DFT results

According to LDA, orthorhombic Cs$_{3}$HF$_{2}$ (space group Immm, no. 71) has a bulk modulus of 25 GPa. At the PBE level, monoclinic bismuth niobium oxide BiNbO$_{4}$ (space group P2/c, no. 13) shows a bulk modulus of 106 GPa. At the PET-MAD-S 1.6 (machine-learned potential) level, TiVWN3 (space group Amm2) shows a bulk modulus of 306 GPa. At the MACE-MPA-0 (machine-learned potential) level, tetragonal intermetallic MnFeNi$_{2}$ (space group I-4m2, no. 119) shows a bulk modulus of 159 GPa.